| crystal | space group | system | theory | remark | result |
|---|---|---|---|---|---|
| In4P2AsSb | Amm2 | - | HSE06 hybrid DFT | doubtful: the step to a band edge, which was taken from another method's bands, may not hold here | calculated electronic band gap 0.00 eV |
| Hf3ZrO8 | P1 | - | DFT (PBE) | - | cell parameter a 5.076 angstrom; b lattice parameter 5.108 angstrom; lattice constant c 5.301 angstrom; ρ 9.117 g cm⁻³; average nearest-neighbor distance 2.074 angstrom |
| AgNi | R3̄m, no. 166 | - | EAM (force field) | - | elastic constant C44 33.44 GPa; VRH Poisson's ratio 0.367; aggregate compressional wave velocity VP 4.309 km/s; transverse acoustic velocity vT in polycrystalline form 1.974 km/s; ΘD (elastic) 271.2 K |
| AlGaB₂N₄ | P3m1, no. 156 | - | PET-OMat-S (machine-learned potential) | - | mean atomic volume 8.5 A^3/atom |
| Al₆ZnSiN₈ | Pm, no. 6 | ε_biax = -0.75% in the (010) plane | DFT (PBE) | without LO-TO splitting | highest phonon wavenumber at q = 0 (without LO–TO splitting) 858 1/cm |
| 2H-copper indium oxide | - | ε_biax = +3.6% in the (0001) plane | DFT (PBE) | - | min. optical phonon freq. at Γ (imag. as negative) 35.94 1/cm |
| Cs3LuBr6 | Fm-3m | - | PBE0@PBE | - | calculated electronic band gap 5.97 eV |
| Y₂DyO₄Cl | P4/mmm, no. 123 | - | SevenNet-0 (machine-learned potential) | - | mean atomic volume 17.1 A^3/atom |
| Mg6S4TeSe | P3 | - | DFT-LDA | - | calculated electronic band gap 2.41 eV |
| Al₂Cr₃B | P4₁32, no. 213 | - | DFT (PBE) | - | mean atomic volume 11.7 A^3/atom |
| Ga₂AlIn₃N₆ | P31m, no. 157 | uniaxially strained by -1.5% along [0001] | DFT (PBE) | - | calculated electronic band gap 0.78 eV |
| RhAl5 | R-3c | - | DFT (PBE) | - | DOS near EF (about ±0.4 eV) 0.436 states/eV per atom |
| PdCo₂Ge | Fm3̄m, no. 225 | - | DFT (PBEsol) | - | ρ 10.03 g cm⁻³; average nearest-neighbor distance 2.518 angstrom; cell parameter a 5.815 angstrom; ⟨d⟩ from the Pd site to its 8 NNs 2.518 angstrom |
| In₂B₃N₃P₂ | Cm, no. 8 | at a pressure of 5 GPa | rVV10 | - | calculated electronic band gap 0.66 eV |
| WCrN2 | P3m1 | - | DFT (PBEsol) | - | total magnetic moment per atom 0.45 μB/atom |
| indium gallium zinc oxide | R3m, no. 160 | - | RPBE | doubtful | hole conductivity effective mass (directional harmonic mean) 1.134 m0 |
| Al₃GaP₄ | Pmm2, no. 25 | - | DFT-LDA | doubtful: it includes the strain energy of another functional's geometry | formation energy from the elements -0.25 eV atom⁻¹ |
| SnSi₅C₆ | C2, no. 5 | - | GLLB-SC | - | calculated Eg^dir 2.647 eV |
| In3AlNSb3 | Pmm2 | -1% biaxial strain in the (001) plane | DFT (PBE) | - | cell parameter a 4.261 angstrom; b lattice parameter 4.313 angstrom; lattice constant c 12.43 angstrom; ρ 5.457 g cm⁻³; average nearest-neighbor distance 2.576 angstrom; shortest center-to-vertex distance in the In coordination polyhedron 2.349 angstrom |
| ZrHfSi₂O₈ | Pm, no. 6 | - | DFT (PBEsol) | - | mean atomic volume 10.6 A^3/atom |
| VO2 | I4/m | - | LAK | - | total magnetic moment per atom 0.33 μB/atom |
| SnAu₄Sb | R3, no. 146 | at a pressure of 8 GPa | r2SCAN meta-GGA | - | mean atomic volume 19.4 A^3/atom |
| SnSi₇ | Amm2, no. 38 | ε_biax = +2% in the (001) plane | CHGNet 0.3.0 (machine-learned potential) | - | min. optical phonon freq. at Γ (imag. as negative) 68.57 1/cm |
| Cd2As2O7 | C2/m | on the lattice of Mg2As2O7 | DFT (PBEsol) | without LO-TO splitting | highest phonon wavenumber at q = 0 (without LO–TO splitting) 1013 1/cm |